When a freestanding (100)-oriented monoclinic ZrO2 (P21/c) thin film with a thickness of 6 cation layers (HF uptake: 1 per 28 Å² per face) is calculated with one-shot HSE06 on r2SCAN+rVV10 orbitals and geometries (remark: this method missed its lab check; sensitive to the arrangement of H; the k-mesh can miss a band edge), the ionisation energy (from the bulk band edge, mean of both faces) is 8.96 eV.